{"compound": "regular O atom (as a self-trapping site) near the interface of amorphous HfO2 on amorphous SiO2", "system": "0.6 Å from interface 2 in a-HfO2, coordinated by 1 Hf and 1 Si", "method": "HSE06", "remark": "one site in one model; the glass itself may hold the carrier; this method missed its lab check", "transition level above valence band of amorphous HfO2 (+1/0) [eV]": 0.21, "transition level below conduction band of amorphous HfO2 (+1/0) [eV]": 5.34, "transition level above valence band of amorphous SiO2 (+1/0) [eV]": 0.69, "transition level below conduction band of amorphous SiO2 (+1/0) [eV]": 6.78}